First-principles data

We ran r2SCAN meta-GGA on a neutral Zn interstitial in MgZnO2 in Cm (36-atom cell, from the pure elements) and found that its E_f is 4.6 eV. We ran MACE-MPA-0 (machine-learned potential) on a neutral Sb vacancy (V_{Sb}) in Mn₂CaSb₂ in P-3m1 (under -2.4% of biaxial strain in the (0001) plane (on the ordered crystal's own axes), 30-atom cell, from the pure elements) and found that its E_f is 2.1 eV. We ran optB88-vdW on a neutral Te-on-Ga antisite in LaGaTe3 in P3m1 (35-atom cell, from the pure elements) (remark: doubtful: it includes the strain energy of another functional's geometry) and found that its E_f is 2.0 eV. When the neutral N self-interstitial (Nᵢ) in ZrHf₂CN₂ in P3m1 (24-atom cell, from the pure elements) is calculated with GGA-PBE (remark: doubtful: it includes the strain energy of another functional's geometry), the E_f is 2.6 eV. We ran GGA-PBE on a neutral Mg vacancy (V_{Mg}) (site 5 of 7) in AlZnMg₁₄ in Amm2 (32-atom cell, from the pure elements) (remark: doubtful) and found that its E_f is 0.8 eV. When a neutral O vacancy (V_{O}) (site 2 of 5) in BiSbAs₂O₁₀ in P-1 (28-atom cell, from the pure elements) is calculated with DFT-LDA (remark: doubtful: it includes the strain energy of another functional's geometry), the E_f is 2.4 eV. When a neutral P vacancy (V_{P}) (site 1 of 3) in Ga₂NP in P3m1 (36-atom cell, from the pure elements) is calculated with PET-OMat-S (machine-learned potential), the E_f is 1.4 eV. When a neutral Mo-on-Ge antisite (next to 3 Ge, 3 Mo, 2 Si and 2 W) in W2MoGe2Si4 in Cm (27-atom cell, from the pure elements) is calculated with GGA-PBE (remark: doubtful: it includes the strain energy of another functional's geometry), the E_f is 2.4 eV. We ran PBE+D3(BJ) on a neutral Se-on-Mo antisite in TaMoSe4 in P-6m2 (24-atom cell, from the pure elements) and found that its E_f is 4.4 eV. When a neutral Mn-on-Co antisite (Mn_{Co}) in quaternary Heusler CoFeMnSi (32-atom cell, from the pure elements) is calculated with PET-OMat-S (machine-learned potential), the E_f is 0.2 eV. We ran GGA-PBE on a neutral N vacancy (next to 1 Al and 5 Sc) in Sc4AlN5 in C2/m (30-atom cell, from the pure elements) (remark: doubtful: it includes the strain energy of another functional's geometry) and found that its E_f is 3.2 eV. We ran GGA-PBE on a neutral Mn-on-Ni antisite (Mn_{Ni}) in NiMnP in P-62m (27-atom cell, from the pure elements) and found that its E_f is -0.1 eV. We ran r2SCAN meta-GGA on a neutral C vacancy (V_{C}) in Hf₄CN₃ in Cmmm (32-atom cell, from the pure elements) and found that its E_f is 2.7 eV. We ran MACE-MPA-0 (machine-learned potential) on a neutral Hf vacancy (V_{Hf}) in m-hafnium(IV) oxide (24-atom cell, O-rich) and found that its E_f is 4.8 eV. We ran PW91 on a neutral Te vacancy (V_{Te}) in BiCuOTe in P4/nmm (32-atom cell, from the pure elements) (remark: doubtful: it includes the strain energy of another functional's geometry) and found that its E_f is 1.7 eV. We ran revPBE+D3 on a neutral Si-on-C antisite (Si_{C}) in wurtzite carborundum (under +1.5% of biaxial strain in the (0001) plane, 36-atom cell, C-rich) (remark: doubtful: it includes the strain energy of another functional's geometry) and found that its E_f is 4.2 eV.